Within HSE06 on r2SCAN+rVV10 geometries, a bilayer of α-In2Se3-type In2Te3 (fourfold side down) in AbBcA BcCaB stacking (sites lettered from the bottom, anions in capitals) (remark: not checked against measurements; a layer's own planes slip at some shifts, so it may keep its form only by symmetry) is found to have a computed band gap of 0.36 eV. Within LAK on r2SCAN geometries, an O atom (bonded to 2 In and 2 Zn; 2.89 Å from the defect) at interstitial H (charge -1; as a hydroxyl; nearest metals In at 2.6 Å, Zn at 2.6 Å, In at 2.6 Å, In at 2.9 Å and Zn at 2.9 Å) in amorphous In-Zn oxide (In:Zn = 1:1) (remark: such values missed their lab check; a learned potential made the glass; metals trap two of the electrons, and in HSE06 such forms are almost never as stable as charge +1; includes a lasting rearrangement of the glass) is found to have a quadrupole coupling C_Q of ¹⁷O of -2.05 MHz. the elementary step *H₂O₂ → 2 *OH on Ir(111) in the presence of 7.8 preadsorbed CO species per nm² (supercell area of 1.03 nm²) was studied in harmonic transition-state theory on RPBE//rev-vdW-DF2 (remark: the layer rearranges into a higher form than its reference, and a lower one may exist), where its log10 of the backward rate constant in s⁻¹ (300 °C, per site at unit coverages) equals -5.1. gaseous Pd(MeCp)(allyl) (name: (allyl)(methylcyclopentadienyl)palladium) was studied in G0W0@ωB97X-D3(BJ)//ωB97X-D3(BJ) (remark: not checked against measurements), where its binding energy of occupied level 19 (counted from the highest, with levels of like energy grouped) equals 17.7 eV, its binding energy of occupied level 20 (counted from the highest, with levels of like energy grouped) equals 18.7 eV, its binding energy of occupied level 21 (counted from the highest, with levels of like energy grouped) equals 20.9 eV, its binding energy of occupied level 22 (counted from the highest, with levels of like energy grouped) equals 21.9 eV, its binding energy of occupied level 23 (counted from the highest, with levels of like energy grouped) equals 23.5 eV and its binding energy of occupied level 24 (counted from the highest, with levels of like energy grouped) equals 25.3 eV. Within CCSD(T)//ωB97X-D3(BJ), Cl atom elimination from MoF₂Cl₄ upon gas-phase electron capture to leave the MoF₂Cl₃⁻ anion (remark: not checked against measurements; a large triples correction) is found to have a thermochemical threshold energy at 0 K of -2.55 eV. Within RPBE, diffusion of the pair of substitutional Ta and a vacancy on Al sites along the Σ3 (111)[1-10] symmetric tilt grain boundary in CsCl-type IrAl (remark: not checked against measurements) is found to have a migration barrier (along [1-10]) of 2.10 eV, a migration barrier (along [11-2]) of 2.10 eV, a migration barrier in the easiest direction minus the bulk's of -1.81 eV and a migration barrier in the easiest direction minus the bulk's, plus the segregation energy of -2.09 eV. Within B3LYP-D4/C-PCM, the second intermediate in the aqueous oxidation of the Si-Ge bond of SiH(OH)2-GeH3 (a cluster model of SiGe) by H2O2 with F⁻ (3 further explicit waters, etchant at 1 mol/L, its parts already together, multistep oxidation; at this point: with the bond broken and a new group on the center) is found to have a Si-Ge distance (bond to the leaving group) of 6.043 Å, a Si-F distance (new bond) of 1.624 Å and an angle between the new bond and the bond to the leaving group of 116 degrees. The reaction CH3(g) + H* → CH4(g) (abstraction by a radical) at a surface Ge atom on H-passivated Ge(001)-(2×1) (2.56 nm² supercell) was studied in RPBE//r2SCAN+rVV10 (remark: not checked against measurements), where its adsorption energy before reaction (negative if bound) equals 0.15 eV, its reaction energy (from the separated reactants to the separated products) equals -1.70 eV, its reaction energy (from the separated reactants to the adsorbed products, before desorption) equals -1.62 eV and its desorption energy of the gaseous product equals -0.09 eV. Within r2SCAN with semicore states, an O atom (bonded to 3 In at 2.05 to 2.19 Å) in a-InGaZnO (In:Ga:Zn = 10:1:1) (no defects, quench #6) (remark: such values missed their lab check; a learned potential made the glass) is found to have a quadrupole coupling C_Q of ¹⁷O of 3.40 MHz. Within RPBE, Cl diffusion along the coherent interface of Ir(111) with Ru(0001) (CSL-type match of 1:1 surface cells, in-plane rotation 0°, Ru strain 0.5% and 0.5%) (remark: the same calculation in r2SCAN missed its lab check; an idealized interface; the defect probably lies lower away from the interface) is found to have an energy of the Cl interstitial or interstitialcy above the most stable state of Cl there of 3.10 eV. an isolated Bi adatom on a 1T-PtSe₂ monolayer was studied in r2SCAN+rVV10 (remark: this method missed its lab check on metal adatoms), where its adsorption energy from the free atom (negative if bound) equals -0.622 eV. gas-phase ligand exchange between CuI and Al(C₂H₅)₃ to form Cu(C₂H₅) and Al(C₂H₅)₂I was studied in r2SCAN-D4//ωB97X-D3(BJ) (remark: not checked against measurements), where its reaction enthalpy at 298 K equals 0.7 kJ/mol. SiH₂I₂ on the N(CH₃)₂-modified NbSi₂(101̄2) slab (silicon termination, initial N(CH₃)₂ surface density 3.9 per nm²) (supercell area of 1.53 nm²) was studied in r2SCAN+rVV10//rev-vdW-DF2 (remark: the same calculation in rev-vdW-DF2 missed its lab check on clean surfaces; an adsorbed state may be short-lived; it may split as it lands; an adsorbate has partly split; it binds differently on the clean surface), where its change in adsorption energy from the clean surface (positive if weaker) equals 1.22 eV. A W atom (in F5W; bonded to 5 F, and to O of the surface) of the adsorbed product of the step O-H* + WF6 → O-WF5* + HF on α-quartz SiO₂(101̄0) (vicinal silanol density 7.6 nm⁻²) (θ = 0.76 nm⁻²) was studied in r2SCAN ΔSCF on r2SCAN+rVV10 geometries (remark: not checked against measurements; the product may have lower forms; less sure for a transition metal in a compound), where its initial-state part of the W 4f7/2 shift (relative to W bonded to 6 F in gaseous WF6) equals -0.52 eV. the SiH₃CH₃* → SiH₂CH₃* + H* step on PtSi(011) with Si termination, axes b < a < c, and 6.3 Cl per nm² preadsorbed (supercell area of 1.58 nm²) was studied in RPBE//rev-vdW-DF2 (remark: the surface itself rearranges; the reactant is unbound in this method, so this means little), where its activation barrier from the adsorbed reactant equals 1.20 eV. the reaction MoO2(acac)2* → MoO2(CH3C(O)CC(CH3)O)(acac)* + H* on Mo(110) precovered with 9.1 CO per nm² (1.75 nm² cell, acac: acetylacetonate) was studied in rev-vdW-DF2, where its C-H distance in the transition state (breaking bond) equals 1.64 Å, its magnitude of the transition state's imaginary frequency (rigid slab) equals 878 cm-1, its net Bader charge on the adsorbate in the transition state equals -1.99 e and its zero-point correction to the forward barrier equals -0.21 eV. A Ga atom (neighbours O at 1.82, 1.87, 1.99, 2.01 and 2.03 Å; nearest metal In at 3.12 Å; 2.8 Å from the defect) at interstitial H (charge +1; as a hydroxyl; nearest metals Zn at 2.3 Å, In at 2.4 Å, Ga at 2.6 Å, In at 2.6 Å and Ga at 2.8 Å) in a-InGaZnO (In:Ga:Zn = 1:2:1) was studied in HSE06 on r2SCAN geometries (remark: such values missed their lab check; a learned potential made the glass), where its quadrupole coupling C_Q of ⁷¹Ga equals -21.5 MHz and its field-gradient asymmetry η equals 0.56. Within r2SCAN+rVV10, a shorted parallel-plate capacitor made of (0001)-oriented WZ Al₀.₆₇Sc₀.₃₃N and (001)-oriented, iridium-terminated IrAl electrodes (8 cation planes thick, ordered alloy with zigzag chains of the rarer cation, CsCl-type IrAl strained to fit the film, abrupt single-domain model, polarized from bottom to top, with one N moved from the film's outermost layer into the electrode at the top interface, one per 83 Å², neutral cell, planes counted from the interface that the polarization points away from) (remark: not checked against measurements; the electrode is strained by up to 5.7%) is found to have a defect-induced band shift relative to the Fermi level in cation plane 1 of 0.02 eV, a defect-induced band shift relative to the Fermi level in cation plane 2 of 0.02 eV, a defect-induced band shift relative to the Fermi level in cation plane 3 of 0.00 eV, a defect-induced band shift relative to the Fermi level in cation plane 4 of -0.01 eV, a defect-induced band shift relative to the Fermi level in cation plane 5 of 0.03 eV and a defect-induced band shift relative to the Fermi level in cation plane 6 of 0.06 eV. Within HSE06, magnesium on the hafnium site neighboring titanium on the hafnium site in hafnium zirconium oxide HfZrO₄ [Pc, monoclinic] (alloy with ordered site occupancies, energetically preferred defect structure taken separately for each charge) (remark: not checked against measurements) is found to have a relaxation volume (charge -2, Fermi level at the valence band top) of -0.5 Å³, a relaxation volume (charge -2, Fermi level at the conduction band bottom) of -4.0 Å³, a slope of the formation energy with tensile biaxial strain in the (001) plane (charge -2, Fermi level at the valence band top) of 27 meV/% and a slope of the formation energy with tensile strain under uniaxial stress along [100] (charge -2, Fermi level at the valence band top) of 23 meV/%. the reactant complex of the gas-phase protolysis MoO2(OH)Cl + H2O → MoO2(OH)2 + HCl (singlet) was studied in ωB97X-D3(BJ), where its H-Cl distance (bond that the reaction forms) equals 2.72 Å and its H-Cl Mayer bond order (bond that the reaction forms) equals 0.00. the surface step RhCl(CO)₂* + Al* → Rh(CO)₂* + AlCl* on the (100) face of rhodium was studied in harmonic transition-state theory on rev-vdW-DF2 (remark: this method missed its lab check on barriers), where its log10 of the forward rate constant in s⁻¹ (200 °C, per site at unit coverages) equals 10.8, its log10 of the forward rate constant in s⁻¹ (300 °C, per site at unit coverages) equals 11.2, its log10 of the forward rate constant in s⁻¹ (400 °C, per site at unit coverages) equals 11.4 and its log10 of the backward rate constant in s⁻¹ (300 °C, per site at unit coverages) equals 5.6. Within r2SCAN+rVV10 on rev-vdW-DF2 geometries, an ordered monolayer of the phosphonic acid C10H6F17O3P (R-PO(OH)2 → RPO3H* + H*, R = 1H,1H,2H,2H-perfluorodecyl, H* on a surface anion) on bare tetragonal SrTiO3(001), SrO-ended (surface density 2.2 molecules per nm², 2 in each cell) (remark: not checked against measurements; protons moved, so the layer isn't quite the equation's product; includes a rearrangement of the surface) is found to have a reaction energy per molecule (from the uncoated surface and the gas, negative if favourable) of -4.42 eV. Within LAK on r2SCAN geometries, cubic ZnS (F-43m) with I on 6.25% of the S sites (1.6×10²¹ cm⁻³) (periodic array of neutral dopants, at the undoped r2SCAN lattice, no spin-orbit coupling) (remark: not checked against measurements) is found to have a Fermi level above the conduction band edge (undoped host with as many electrons in rigid bands) of 1.079 eV and a density of states at the Fermi level (undoped host with as many electrons in rigid bands) of 8.2e+21 per eV per cm³. Within rev-vdW-DF2, an ordered monolayer of the thiol C11H24OS (R-SH → RS* + ½ H2, R = 11-hydroxyundecyl) on pristine (111) facet of Al (surface density 4.15 molecules per nm², 2 in each cell) (remark: this kind of calculation missed its lab check; such changes were mostly too negative; a thicker slab binds a little more weakly) is found to have a change in work function on coating of -0.99 eV. the reaction AlH(N(CH3)3)* → Al(N(CH3)3)* + H* on Al/Cu-terminated θ-CuAl2(101) was studied in harmonic transition-state theory on rev-vdW-DF2 (remark: this method missed its lab check on barriers), where its log10 of the forward rate constant in s⁻¹ (200 °C) equals 10.4, its log10 of the forward rate constant in s⁻¹ (300 °C) equals 10.9, its log10 of the forward rate constant in s⁻¹ (400 °C) equals 11.2 and its log10 of the backward rate constant in s⁻¹ (300 °C, per site at unit coverages) equals 8.9. Lithium on the gallium site in beta-Ga₂O₃ (charge +1, spin 3/2, on the Ga site with 4 O at a mean 1.84 Å, about Cs symmetry, nucleus: Li with 4 O at 1.81 to 1.93 Å, part of the defect, 1.93 Å from the atom with the most spin) was studied in PBEsol on HSE06 geometries (remark: the ground state is unsure), where its isotropic ⁷Li hyperfine coupling a equals -2.52 MHz, its axial ⁷Li hyperfine coupling b (A∥ = a + 2b) equals -0.53 MHz, its quadrupole coupling eQVzz/h of ⁷Li equals 0.15 MHz and its net spin on the atom (in its Voronoi cell) equals -0.008 electrons. Lanthanum on the hafnium site neighboring zirconium on the hafnium site in monoclinic HfO₂ (charge 0, spin 1/2, about C1 symmetry, nucleus: O with 2 Hf at 2.04 to 2.10 Å, 1 O at 2.09 Å and 1 La at 2.36 Å, with the most spin) was studied in HSE06, where its net p spin on the atom (in its PAW sphere) equals 0.427 electrons. Within r2SCAN ΔSCF on r2SCAN+rVV10 geometries, a Ga atom (in C2H6Ga; bonded to 2 C, and to 4 W of the surface) of the adsorbed product of the step GaMe3 → GaMe2* + Me* on pristine tungsten (110) substrate (θ = 0.88 nm⁻²) (remark: not checked against measurements; the product may have lower forms) is found to have a core-level Ga 2p3/2 binding-energy shift (relative to Ga bonded to 3 C in gaseous GaMe3, after adding the adsorbate-free surface's work function) of -2.15 eV, an initial-state part of the Ga 2p3/2 shift (relative to Ga bonded to 3 C in gaseous GaMe3, after adding the adsorbate-free surface's work function) of 1.17 eV and a final-state (screening) part of the Ga 2p3/2 shift (relative to Ga bonded to 3 C in gaseous GaMe3, after adding the adsorbate-free surface's work function) of -3.32 eV. F₂/r-TiO₂(110) (clean) (adsorbed without dissociation, 0.87/nm²) was studied in r2SCAN+rVV10 (remark: at best metastable, as a reacted form is lower in r2SCAN+rVV10), where its deformation energy of the surface equals 0.03 eV, its deformation energy of the adsorbate equals 0.04 eV, its interaction energy of the deformed adsorbate and surface equals -0.40 eV, its nonlocal dispersion term of the adsorption energy equals -0.13 eV, its zero-point energy change on adsorption equals 0.02 eV and its highest harmonic wavenumber of the adsorbate equals 744 cm-1. HCl-mediated In–O bond scission in the In₂O₃ model cluster In(OH)F(H₂O)-OIn(OH)₂(H₂O) in water (reactants plus 3 explicit H2O, preformed etchant complex conc. 1 M, incoming group attaches to the metal first) was studied in ωB97M-V/SMD//B3LYP-D4 (remark: this method missed its lab check; includes the metal's uptake of water; the metal may hold too few waters; forms with a further bridge, which can be much lower, were left out), where its electronic energy of the first transition state relative to the separated reactants (In-Cl forms) equals -154.6 kJ/mol and its electronic energy of the second transition state relative to the separated reactants (In-O breaks) equals -161.4 kJ/mol. The reaction PH3(g) → PH2* + H* (dissociative adsorption; PH2 goes to the In rest atom and H to the In adatom) at an adatom and the nearest rest atom (bare In and bare In) on clean InN(0001)-(2×2) with In adatoms (1.30 nm² supercell) was studied in transition-state theory on r2SCAN+rVV10 (remark: this method missed its lab check on barriers; its electronic state is in doubt; the surface has already gained unpaired spins), where its log10 of the rate constant of crossing the barrier in s⁻¹ (from the adsorbed state, 400 °C) equals 8.0, its log10 of the rate constant of crossing the barrier in s⁻¹ (from the adsorbed state, 550 °C) equals 8.9 and its log10 of the rate constant of crossing the barrier in s⁻¹ (from the adsorbed state, 700 °C) equals 9.5. Within HSE06 on r2SCAN geometries, Mg_Ga at an a-type edge threading dislocation in gallium nitride GaN [P6₃mc, hexagonal] (Burgers vector 1/3⟨11-20⟩, line along [0001], glide plane (1-100), core structure: 8 ring, one defect per 10.4 Å of line) (remark: not checked against measurements) is found to have a most stable charge state (at the core, Fermi level at mid-gap) of -1 e, a most stable charge state (in the bulk, Fermi level at mid-gap) of -1 e, a transition level above the bulk valence band (0/-1, at the core) of 0.75 eV and a transition level above the bulk valence band (0/-1, in the bulk) of 0.11 eV.